First-principles data

HSE06 hybrid DFT predicts that Pb2 Se6 Tl2 U1 (space group C2/m) has a computed energy band gap of 1.83 eV.
r2SCAN meta-GGA predicts that monoclinic SrCa<sub>8</sub>Ag<sub>2</sub> intermetallic (space group C2/m) has a computed energy band gap of 0.00 eV.
HSE06 hybrid DFT predicts that monoclinic Ti<sub>2</sub>NiPtSn<sub>2</sub> intermetallic (space group Pm) has a computed energy band gap of 0.62 eV.
r2SCAN meta-GGA gives NiPd2Sn6 (space group P21/c) a computed energy band gap of 0.00 eV.